* single H dopant replacing a host atom 1.2 Å under the Rh(110) surface, H sits at the side of the vacancy, whose formation is included: RPBE on rescaled rev-vdW-DF2 geometries (remark: the same calculation in rev-vdW-DF2 missed its lab check on pure metals) substitution energy (H taken from gaseous ½ H2, Rh returned to solid Rh) 1.10 eV, segregation energy (from the like site 5.2 Å deep, negative if this site is favored) -0.43 eV
* the aqueous cleavage of the Al-O bond of Al(OH)2(H2O)-OAl(OH)2(H2O) (a cluster model of Al2O3) by HCl, 3 further explicit waters, etchant at 1 mol/L, its parts already together, a path on which the metal first binds the new group: LC-ωPBE-D3(BJ)/SMD//B3LYP-D4 (remark: this method missed its lab check; the change with temperature is unreliable; the vibrations don't confirm a saddle; the metal has fewer neighbors than in many solids, so may react far more easily than its film; the metal may hold too few waters; ωB97M-V's barriers on metals are below measured ones; forms with a further bridge, which can be much lower, were left out) log10 of the Eyring rate per bond in s⁻¹ (80 °C, 1 mol/L of preassociated etchant) 5.3
* polar orthorhombic HfO<sub>2</sub> in Pca2<sub>1</sub>, No. 29, N-Sc pair (N<sub>O</sub>–Sc<sub>Hf</sub>), in its lowest form at each charge: HSE06 (remark: the supercell may bias an open shell's anisotropy; not checked against measurements) lowest principal value of the elastic dipole (positive if it expands the crystal) (charge +1, Fermi level at the valence band top) 0.1 eV, middle principal value of the elastic dipole (positive if it expands the crystal) (charge +1, Fermi level at the valence band top) 6.6 eV, highest principal value of the elastic dipole (positive if it expands the crystal) (charge +1, Fermi level at the valence band top) 12.4 eV
* free-standing graphene with a four-atom hole (one C and its three neighbours), in a periodic sheet of 68 atoms: RPBE-D3(0) on r2SCAN+rVV10 geometries (remark: the spin state depends on the k-mesh) net spin moment 0.01 μB
* regular Si-Si bond with 2 added H atoms near the Si<sub>4</sub>O<sub>5</sub>N<sub>2</sub>/Si(001) interface, 0.1 Å into the amorphous Si4O5N2 from interface 2: HSE06 (remark: one site in one model; a lower state of another sort isn't counted; not checked against measurements) binding energy (positive if bound) relative to 2 free H atoms (charge 0 before and after) 3.92 eV, binding energy (positive if bound) relative to 2 free H atoms (Fermi level at the VBM of Si) 3.92 eV, binding energy (positive if bound) relative to 2 free H atoms (Fermi level at mid-gap of Si) 3.92 eV, binding energy (positive if bound) relative to 2 free H atoms (Fermi level at the CBM of Si) 3.92 eV
* nitrogen substituting for oxygen in amorphous indium gallium oxide with In:Ga = 1:5, charge +1, as N bonded to an O, with O bonded to Ga at 1.95 Å, and N bonded to Ga at 1.92 Å, Ga at 1.93 Å, In at 2.36 Å: r2SCAN (remark: a learned potential made the glass) O-N bond length 1.504 Å, highest harmonic wavenumber of the defect's atoms, with the host held 757 cm-1, Bader charge of that O -0.81 e, Bader charge of that N -0.91 e
* excess chlorine atom in a-Ta<sub>4</sub>N, in one cell, at the most stable site, with nearby atoms Ta 2.42, Ta 2.48, Ta 2.48, Ta 2.49, Ta 2.63, N 2.70, Ta 2.74 Å away: r2SCAN (remark: a most stable site has a host atom moved to another place, and a lower one may have been missed; a learned potential made the glass) vibrational frequency of Cl in the fixed host (lowest of three modes) 232 cm⁻¹, vibrational frequency of Cl in the fixed host (middle of three modes) 281 cm⁻¹, vibrational frequency of Cl in the fixed host (highest of three modes) 360 cm⁻¹
* bare Ir(111), etch step CH3Cl(g) → CH3 (on 1 Ir) + Cl (on 3 Ir) (CH3Cl breaking its C-Cl bond), 1.02 nm² cell: RPBE//r2SCAN+rVV10 (remark: not checked against measurements) adsorption energy before reaction (negative if bound) 0.20 eV, reaction energy (from the separated reactants to the product) -0.40 eV